At the HSE06 ΔSCF on r²SCAN+rVV10 geometries level, a surface Ga atom (bonded to 3 O, and to Cl of the adsorbate; 1.2 Å below the adsorbate-free surface's top heavy atom) beside intact adsorbed TaCl5 on bare a-InGaZnO₄ (at a coverage of 0.86/nm²) (remark: its lab check passed, but had no case like this; one small patch, and a learned potential made the glass; partly dissociated, with a bond stretched by over 18%; a bond of the surface opens) shows a core-level Ga 2p3/2 binding-energy shift (relative to the substrate's own line) of 0.96 eV.

At the HSE06 ΔSCF on r²SCAN+rVV10 geometries level, a surface Ga atom (bonded to 4 N; 1.7 Å below the surface's top heavy atom; one of 6 alike) of GaN(10-10) with one NH₂ adsorbed at each top-layer Ga site and one H at each top-layer N site (remark: its lab check passed, but had no case like this) shows a core-level Ga 2p3/2 binding-energy shift (relative to the substrate's own line) of 0.09 eV.

According to r²SCAN ΔSCF on r²SCAN+rVV10 geometries, a surface Ga atom (bonded to 4 O; 1.5 Å below the surface's top heavy atom; one of 4 alike) of bare (010) β-Ga₂O₃ (remark: its lab check passed, but had no case like this; the surface is metastable, as it has a lower form) has a core-level Ga 2p3/2 binding-energy shift (relative to the substrate's own line) of -0.18 eV, an initial-state part of the Ga 2p3/2 shift (relative to the substrate's own line) of -0.18 eV and a final-state (screening) part of the Ga 2p3/2 shift (relative to the substrate's own line) of 0.00 eV.